{"formula": "gas-phase dissociation GaMe2(NHtBu) → GaMe2 + NHtBu", "xc": "PBE0-D3(BJ)//ωB97X-D3(BJ)", "remark": "not checked against measurements", "bond dissociation energy (BDE) at 0 K [eV]": 3.55}
{"formula": "amorphous multicomponent oxide with In, Ga and Zn cations in a mole ratio of 3:1:1", "case": "O atom (neighbours In at 2.14 Å (which has 6 O), In at 2.19 Å (6 O), In at 2.21 Å (6 O), In at 2.35 Å (5 O); 3.03 Å from the defect) at interstitial H (charge -1; as H on metal; nearest metals In at 1.7 Å, In at 2.1 Å, In at 3.1 Å, In at 3.5 Å and Ga at 4.0 Å)", "xc": "r²SCAN ΔSCF", "remark": "not checked against measurements; a learned potential made the glass; usually not the lowest form at this charge; includes a lasting rearrangement of the glass; without the cell's charged background, about 0.2 eV higher per unit of positive charge", "O 1s core-level binding energy shift relative to the O average in the defect-free film [eV]": -0.63}
{"formula": "non-crystalline Ta₂O₅ with 4.7 surface OH groups per square nanometer", "case": "reaction [C4H9S]* + HfCl4 → Cl* + [C4H9S]HfCl3* at a full inhibitor layer of butanethiol (bound by BuSH + OH* → C4H9S* + H2O; 3.1 per nm²), less one molecule per cell,, 1.27 nm² supercell", "xc": "r²SCAN+rVV10", "remark": "an unconfirmed saddle; one patch of a glass that a learned potential made; the slab has a lower form", "reacting Hf–S bond distance at the saddle point [Å]": 2.64, "reacting Cl–Ta bond distance at the saddle point [Å]": 2.37, "reacting Hf–Cl bond distance at the saddle point [Å]": 3.58, "reacting S–Ta bond distance at the saddle point [Å]": 2.54}
{"formula": "gas-phase ion-pair formation e⁻ + PtMe2(cod) → PtMe2⁻ + cod⁺ + e⁻", "case": "cod: 1,5-cyclooctadiene", "xc": "PBE0-D3(BJ)//ωB97X-D3(BJ)", "remark": "not checked against measurements", "thermochemical reaction threshold ΔE(0 K) [eV]": 10.06}
{"formula": "gaseous SO(OH)⁻", "case": "singlet, anion of: hydroxooxosulfur", "xc": "ωB97X-D3(BJ)", "minimum center–ligand bond length r(S–O) [Å]": 1.537, "maximum S–O distance (central atom to ligand) [Å]": 1.736, "θ_O-S-O [degrees]": 107}
{"formula": "gas-phase DEA pathway of YH₂(OH) with YH₂⁻ as the ionic fragment and OH as the neutral fragment", "xc": "ωB97M-V//ωB97X-D3(BJ)", "remark": "not checked against measurements", "thermochemical reaction threshold ΔE(0 K) [eV]": 4.85}
{"formula": "amorphous hydrogenated silicon carbonitride (a-SiCN:H) containing 39 at.% hydrogen (Si₃₆N₂₂C₂₈H₅₄ model)", "case": "reaction Si-N + CH3OH → Si-OCH3 + H-N of one molecule with one Si-N bond, one site selected as typical, initial bond length 1.77 Å, attacked Si linked to 1 N and 3 C, leaving-group N to 3 Si at 113° and 119° to the bond being broken", "xc": "r²SCAN+rVV10", "remark": "not checked against measurements; the glass is a bond-switching model", "pre-reaction complex (PRC) formation energy from the free gas molecule and the empty glass host [eV]": -0.41}
{"formula": "non-crystalline HfO₂ with 6.7 surface OH groups per square nanometer", "case": "full inhibitor layer of bis(dimethylamino)dimethylsilane (bound by SiMe2(NMe2)2 + H* → SiC4H12N* + C2H7N), 1.19 nm² slab cell, inhibitor loading 1.7 molecules/nm²", "xc": "r²SCAN+rVV10", "remark": "one patch of a glass that a learned potential made; sensitive to the site; the full layer is bonded otherwise than a lone molecule", "widest opening diameter with the most weakly bound molecule removed [Å]": 8.4, "θ_vdW": 0.65, "largest gap diameter [Å]": 3.9, "average layer height above the surface, taken at the molecules' uppermost atoms [Å]": 3.8}
{"formula": "H₂S adsorbed on hydroxylated α-Al₂O₃(0001) with 15.3 × 10¹⁴ bridging OH per cm²", "case": "molecular adsorption, coverage 0.73 nm⁻²", "xc": "r²SCAN+rVV10", "remark": "not checked against measurements", "adsorption energy (negative if bound) [eV]": -0.44}
{"formula": "isolated neutral Cu–Bi atom pair", "case": "ΔE = E_pair − ΣE_atom, lowest electronic state identified", "xc": "scalar-relativistic Hartree-Fock", "remark": "not checked against measurements", "interaction potential at an internuclear distance of 0.8 Å [eV]": 522.6, "interaction potential at an internuclear distance of 0.9 Å [eV]": 325.7, "interaction potential at an internuclear distance of 1 Å [eV]": 206.6}
{"formula": "CCHC(O)CCHC_ads on molybdenum (110)", "xc": "RPBE//rev-vdW-DF2", "remark": "the same calculation in rev-vdW-DF2 missed its lab check", "E_f [CH₄(g)/H₂O(g)/H₂(g) reference] [eV]": 7.43}
{"formula": "bare Ru(0001) versus amorphous SiO2 with 4.1 OH per nm²", "case": "initial uptake of tricarbonyl(1,3-cyclohexadiene)ruthenium after the inhibitor butylphosphonic acid (100 Pa; a layer with a one-molecule gap in each cell wherever it stays), precursor at 10 Pa", "xc": "transition-state theory on rev-vdW-DF2//r²SCAN+rVV10 (no better than guessing on published processes)", "remark": "this method missed its lab check on sticking probabilities; first steps on ideal surfaces, not a film's selectivity; one patch of a glass that a learned potential made; the slab has a lower form; this approach missed its lab check on selectivity; uptake on Ru(0001) is rough", "decadic logarithm of the uptake rate ratio r(Ru(0001))/r(SiO₂) at 150 °C": -19.9, "decadic logarithm of the uptake rate ratio r(Ru(0001))/r(SiO₂) at 250 °C": -16.9}